1. rhombohedral Mg2Zn3SSe4 (R3m, No. 160): PET-OMat-S (machine-learned potential) bulk modulus 52 GPa
2. SrCd2Bi2 (P-3m1): PBEsol bulk modulus 37 GPa
3. tetragonal W2IrRh (P4/mmm, No. 123): HSEsol bulk modulus 371 GPa
4. tetragonal LiNaAg2I4 (I-42m, No. 121): PET-MAD-S 1.6 (machine-learned potential) bulk modulus 19 GPa